formula, space group, lab value, method, net magnetization [Bohr magnetons per atom]
KNiPuS3, Cmcm, -, r2SCAN, 0.00
K5EuTaP4, Cc, -, r2SCAN+rVV10, 0.64
BaMnO4, P212121, -, r2SCAN+U, 0.17
La7Fe2Zn, P4/mbm, -, r2SCAN, 0.00
Ba3InSn2O9, P-3m1, -, r2SCAN, 0.07
Eu2NiMnO6, P21/c, -, r2SCAN+U, 1.70
Ag3IrF6, P21/c, -, r2SCAN, 0.00
BiCu2O2(AsO4), Pnma, -, r2SCAN, 0.00
FePd3, P63/mmc, "FePd3 (phase not stated): saturation moment per atom 1.09 μB (atomically ordered, extrapolated to 0 K and infinite field, magnetic induction)", r2SCAN, 1.07
K2CuH2F8, P21/c, -, r2SCAN, 0.08
ScRh2Bi, Fm-3m, -, r2SCAN, 0.16
ZrTi2Pd4Sb4, Pm, -, r2SCAN, 0.00
Sc2Co3Rh, P63/mmc, -, r2SCAN, 0.00
Fr2K4Fe2O5, C2/m, -, r2SCAN+U, 0.00
ordered Sc3Ga1.5Al0.5, P21/m, -, r2SCAN, 0.00
YbFe4Al8, I4/mmm, -, r2SCAN, 0.58
LaB12H12, P31c, -, r2SCAN, 0.04
MnAuSe2, R-3m, -, r2SCAN, 0.00
TiIrAl, P63/mmc, -, r2SCAN, 0.15
Ti8InBi2, C2/m, -, r2SCAN, 0.00
Ca2FePt4Ge3, P-4m2, -, r2SCAN, 0.28
SrCr5S8, Cm, -, r2SCAN, 0.29
TiV14W, Cmmm, -, r2SCAN, 0.09
Cu2CoGeSe4, I-42m, -, r2SCAN, 0.00